DFT results

As-for-Si substitution at an undercoordinated Si site (three Si–N back bonds, one dangling bond) near the interface in SiO2-capped Si3N4, depth in a-Si3N4 = 6.8 Å, relative to interface 1 by HISS (remark: one site in one model; the same calculation in HSE06 missed its lab check) → ε(0/-2) − E_VBM, a-Si3N4 3.72 eV